DFT results

When InGaZnO4 in the R3m structure with 25% Ge occupancy of the Zn positions (dopant density 3.1×10²¹ cm⁻³) (crystalline, Ga and Zn in distinct layers, ordered neutral dopants, lattice constants fixed at pristine r2SCAN values, dopant site symmetry m, SOC neglected) is calculated with DFT (r2SCAN) (remark: not checked against measurements; the host is distorted throughout the cell; the valence band edge is ill-defined), the calculated average energy of the Ge s in-gap band measured from the valence-band maximum is 1.55 eV, the calculated lowest energy of the Ge-derived s level in the gap, relative to the valence band maximum is 1.27 eV, the calculated E_top − E_VBM of the Ge s in-gap band is 1.70 eV, the occupancy of the Ge s gap level is 100 % and the Ge-projected weight of the Ge s-derived gap state is 32 %.